First-principles data

r²SCAN run on amorphous GeSiTeSe (atomic ratio Ge:Si:Te:Se = 24:10:25:41) (remark: a learned potential made the glass) finished: static dielectric constant = 12.3
r²SCAN run on amorphous Hf–Al–O–N (24.7 at.% Hf, 12.2 at.% Al, 54.3 at.% O and 8.8 at.% N) (remark: a learned potential made the glass) finished: static dielectric constant = 16.3
r²SCAN run on amorphous Ge–Ta–Pb–La–O (16.6 at.% Ge, 9.2 at.% Ta, 4.8 at.% Pb, 3.4 at.% La and 66 at.% O) (remark: a learned potential made the glass) finished: static dielectric constant = 12.4
r²SCAN run on amorphous Hf85La15 oxide (remark: a learned potential made the glass) finished: static dielectric constant = 18.8